Compound, Symmetry, Case, experiment, Method, Remark, Result
Lu2Mn2O3Se2, "I4/mmm, tetragonal", -, -, DFT-HSE06, not the ground state; doubtful: it includes the strain energy of another functional's geometry, ΔEf -2.23 eV/atom
MgScRhPt, "F-43m, cubic", -, -, DFT-r2SCAN, -, average DOS within approximately ±0.4 eV of the Fermi level 0.485 states/eV per atom
NaLiBa2Nb4O12, "I4/mmm, tetragonal", at 9 GPa, -, DFT-r2SCAN, -, average DOS within approximately ±0.4 eV of the Fermi level 0.173 states/eV per atom
HfSeTe, "I212121, orthorhombic", -, -, DFT-PBEsol, -, V/N 34.2 Å^3/atom
GeCl4, I-42m, at 6 GPa, -, r²SCAN+D3(BJ), -, calculated VBM–CBM gap 4.11 eV
CuFeS2, "I-4, tetragonal", +4.5% uniaxial strain along [001], unstrained CuFeS2 (I-42d): density = 4.2 g/cm³, DFT-PBEsol, -, unit cell dimension a 5.056 Å; unit cell dimension c 10.65 Å; crystal density 4.478 g/cm^3; mean nearest-neighbor separation 2.213 Å; smallest first-neighbour distance of sulfur 2.198 Å; distance from sulfur to the furthest atom in its first coordination sphere 2.260 Å
Zn3In3Si2TaO14, P321, -, -, DFT-HSE06, -, ΔEf -2.06 eV/atom
Ba5CuZn4, P4/mmm, -, -, DFT-r2SCAN, -, crystal density 5.067 g/cm^3; mean nearest-neighbor separation 3.494 Å; unit cell dimension a 4.021 Å; unit cell dimension c 20.50 Å; average distance from the Cu site to its 8 nearest neighbors 3.447 Å
SrPbW2S8, "I-4, tetragonal", -, -, PBE0, -, calculated VBM–CBM gap 2.55 eV
CH4N2Te, "P21212, orthorhombic", at 0.5 GPa, -, r²SCAN+rVV10, -, calculated VBM–CBM gap 2.19 eV
PtNi2Ge4, "R-3m, rhombohedral", -, -, DFT-HSE06, -, ΔEf -0.33 eV/atom
CrFeH, "Pmma, orthorhombic", -, -, rVV10, -, ΔEf 0.04 eV/atom
Rb2VF4, "I4/mmm, tetragonal", spins parallel, -, HLE17, -, maximum local spin moment 2.786 μ_B
ZrFeRu4, "F-43m, cubic", -, -, DFT-PBEsol, -, magnetization M 0.71 μB/atom
Pb4Mg2Se5Te, "P-3m1, trigonal", -1.2% biaxial strain in the (11-20) plane, -, PET-OMAD-S (machine-learned potential), -, V/N 26.2 Å^3/atom
GdPt3Ge, P4mm, -, -, DFT-r2SCAN, -, average DOS within approximately ±0.2 eV of the Fermi level 0.403 states/eV per atom; spin polarization near the Fermi level -1.47 %; G_VRH 54.72 GPa; Young's modulus (Voigt–Reuss–Hill average) 144.2 GPa; elastic stiffness coefficient c11 212.8 GPa; elastic stiffness coefficient c12 99.47 GPa
Si, "C2/m, monoclinic", -, -, DFT-PBEsol, -, lowest zone-center optical phonon frequency (negative if imaginary) 71.91 cm⁻¹
Pt4NiHg, P4/mmm, on the lattice of Pt4NiZn, -, DFT-HSE06, -, calculated VBM–CBM gap 0.00 eV
ordered Sn3Te0.5Se0.5, "Pmm2, orthorhombic", +1.6% biaxial strain in the (010) plane, -, DFT-PBEsol, -, distance from tin to the furthest atom in its first coordination sphere 3.288 Å; lattice strain perpendicular to the (010) planes -0.299 %
FeCo2Pd, "P3m1, trigonal", -, -, DFT-HSE06, doubtful: it includes the strain energy of another functional's geometry, ΔEf 0.00 eV/atom
wurtzite InSb, P63mc, +2.25% shear strain between [11-20] and [0001], -, DFT-PBEsol, -, elastic strain energy 0.863 meV atom⁻¹; τ_shear 0.358 GPa
SrCa3Ti4O12, "Amm2, orthorhombic", -, -, DFT-HSE06, -, calculated VBM–CBM gap 3.62 eV
Sr4Hf3O10, "I4/mmm, tetragonal", at 5 GPa, -, B3LYP, -, calculated Eg (direct) 5.892 eV
CaFe3O4, Pm-3m, spins up-up-down, -, DFT-r2SCAN, -, magnetization M 0.50 μB/atom
V2W7, P-3m1, -, -, DFT (LDA), -, calculated VBM–CBM gap 0.00 eV
NiGe2, "Cmce, orthorhombic", +0.75% shear strain between [100] and [010], -, vdW-DF-cx, -, average DOS within approximately ±0.4 eV of the Fermi level 0.369 states/eV per atom
WSn4C5, "P3m1, trigonal", -, -, r²SCAN+rVV10, -, V/N 15.4 Å^3/atom
MnCoNbSi2, "I-4m2, tetragonal", -, -, HSE12s, not the ground state, calculated VBM–CBM gap 0.00 eV
Al3Y3AgCuZn, "P-6, hexagonal", -, -, DFT-PBEsol, -, ΔEf -0.49 eV/atom
SnZnSSe, "R3m, rhombohedral", -, -, DFT (LDA), -, V/N 26.3 Å^3/atom
C5FeO5, "C2/c, monoclinic", at 8 GPa, -, r²SCAN+D3(BJ), -, calculated VBM–CBM gap 3.62 eV
CoIn2SiO6, R3, -, -, CHGNet 0.3.0 (machine-learned potential), -, G_VRH 40.42 GPa; Young's modulus (Voigt–Reuss–Hill average) 107.5 GPa; elastic stiffness coefficient c11 234.7 GPa; elastic stiffness coefficient c12 130.0 GPa; elastic stiffness coefficient c13 58.30 GPa; elastic stiffness coefficient c33 104.2 GPa